DFT results

formula  symmetry  case  theory  remark  E_surf [J m⁻²]
LaAgIn5  P4/mmm  (100) face  r²SCAN+rVV10  -  0.84
Y3Co3Ga8  Immm  (011) face  r2SCAN  -  1.30
Y4Pd2InGe4  C2/m  (20-1) surface  r2SCAN  -  1.26
MnGe  P213  (210) face  r2SCAN  -  1.00
γ-Bi2WO6  -  (120) face  r2SCAN  perhaps lowered by a distortion  0.68
Ho2Ir2Si  C2/c  (101) face  r2SCAN  -  1.47
Ag2Ga2SeS3  C2  (210) face  r²SCAN+rVV10  -  0.61
K4TeO5  I4  (112) face  r2SCAN  may be polar  0.51
Li2RuO3  C2/m  (001) surface  r2SCAN  -  1.05
La2Mg2Al15  R-3m  (01-15) surface  r2SCAN  -  0.88
NdPdBi2  P4/nmm  (112) face  r²SCAN+rVV10  -  0.94
Sr2RuTaO6  P21/c  (11-2) face  r2SCAN  -  1.43